Calculated properties

When an In atom (neighbours O at 2.07, 2.07, 2.15, 2.16 and 2.29 Å; nearest metal Ga at 2.91 Å; 2.43 Å from the defect) at an O vacancy (charge +1; the missing O was bonded to 3 In; nearest metals In at 2.1 Å, In at 2.3 Å, In at 2.4 Å, Ga at 3.6 Å and Zn at 3.7 Å) in low-density non-crystalline InGaZnO4 (mass density 5.53 g/cm³) is calculated with r2SCAN meta-GGA (remark: a learned potential made the glass; this form is never the stable one in HSE06), the site-projected s spin magnetisation (PAW sphere) is 0.004 electrons, the p spin population ρ_p inside the atom's PAW sphere is 0.002 electrons and the d component of the site-projected spin magnetisation (PAW sphere) is 0.002 electrons.